Calculated properties

| Formula | Space group | Case | Functional | Distance from the Sc atom to its nearest neighbour, As (charge 0) [Å] | Displacement of the Sc atom from the lattice site (charge 0) [Å] |
|---|---|---|---|---|---|
| Al8SbAs7 | F-43m | Sc on Al's site, an ordered alloy, on the 16e site with 4 As neighbours at a mean 2.48 Å | DD-RSH-CAM | 2.61 | 0.04 |